Simulation summary

Calculations on H2O adsorbed on a full inhibitor layer of bis(dimethylamino)dimethylsilane (bound by SiMe2(NMe2)2 + H* → SiC4H12N* + C2H7N; 1.8 per nm²) on amorphous Al2O3 with 7.2 OH per nm² (1.11 nm² cell, gas at 10 Pa) with transition-state theory on HSE06-D3(BJ)//r2SCAN+rVV10 (remark: r2SCAN+rVV10 missed its lab check on layers' densities and losses; one patch of a glass that a learned potential made; the slab has a lower form) yield a log10 θeq of the intact molecule at 250 °C, neglecting reactions of -6.3.
Calculations on thiophene adsorbed on clean tungsten (110) surface (1.13 nm² surface unit cell, gas-phase pressure of 10 Pa) with transition-state theory on optB88-vdW//r2SCAN+rVV10 (remark: not checked against measurements) yield a log10 θeq of the intact molecule at 250 °C, neglecting reactions of 0.0.
With transition-state theory on HSE06-D3(BJ)//r2SCAN+rVV10, we obtain for butylamine adsorbed on methylated amorphous SiO2 (a model of SiOCH), with 2.8 Si-CH3 and 1.4 OH per nm² (1.45 nm² cell, gas at 10 Pa) (remark: not checked against measurements; one patch of a glass that a learned potential made; the slab may have a lower form) a log10 θeq of the intact molecule at 250 °C, neglecting reactions of -3.6.
With transition-state theory on HSE06-D3(BJ)//r2SCAN+rVV10, we obtain for aniline adsorbed on Cl/NH-terminated β-Si3N4(0001) (6.0 Cl nm⁻², 6.0 NH nm⁻²) (1.50 nm² surface unit cell, gas-phase pressure of 10 Pa) (remark: not checked against measurements) a log10 θeq of the intact molecule at 250 °C, neglecting reactions of -8.6.
With transition-state theory on optB88-vdW//r2SCAN+rVV10, we obtain for hexafluoroacetylacetone (enol) adsorbed on clean ruthenium (0001) surface (1.01 nm² surface unit cell, gas-phase pressure of 10 Pa) (remark: not checked against measurements) a log10 θeq of the intact molecule at 250 °C, neglecting reactions of 0.0.
Calculations on bis(ethylcyclopentadienyl)ruthenium adsorbed on a full inhibitor layer of ethanol (bound by EtOH → C2H5O* + ½ H2; 4.7 per nm²) on clean copper (111) surface (1.48 nm² surface unit cell, gas-phase pressure of 10 Pa) with transition-state theory on rev-vdW-DF2//r2SCAN+rVV10 (remark: not checked against measurements; with estimated vibrations) yield a log10 θeq of the intact molecule at 250 °C, neglecting reactions of -10.3.
Calculations on MoO2Cl2 adsorbed on a full inhibitor layer of pyrrole (bound by pyrrole → C4H4N* + ½ H2; 4.6 per nm²), less one molecule per cell, on clean molybdenum (110) surface (1.54 nm² surface unit cell, gas-phase pressure of 10 Pa) with transition-state theory on r2SCAN+rVV10 (remark: not checked against measurements; the inhibitors move aside, over an unknown barrier; with estimated vibrations) yield a log10 θeq of the intact molecule at 400 °C, neglecting reactions of 0.0.
Calculations on MoCl5 adsorbed on a full inhibitor layer of acetic acid (bound by AcOH + OH* → C2H3O2* + H2O; 6.7 per nm²) on amorphous HfO2 with 6.7 OH per nm² (1.19 nm² cell, gas at 10 Pa) with transition-state theory on HSE06-D3(BJ)//r2SCAN+rVV10 (remark: not checked against measurements; one patch of a glass that a learned potential made; with estimated vibrations) yield a log10 θeq of the intact molecule at 400 °C, neglecting reactions of -4.9.